First-principles data

[r2SCAN+rVV10] NH2/NH-terminated β-Si3N4(0001) (6.0 and 6.0 nm⁻², respectively), reaction N-H* + P(NMe2)3 → N-P(NMe2)2* + HNMe2 (first ligand exchange), 1.50 nm² cell (remark: this method missed its lab check on barriers): activation energy from the adsorbed state = 1.91 eV, energy of the transition state with respect to the infinitely separated reactants = 1.24 eV, E(TS) − E(adsorbed products) = 2.16 eV, largest energy rise from any state to any later state along the reaction coordinate, including product desorption = 1.91 eV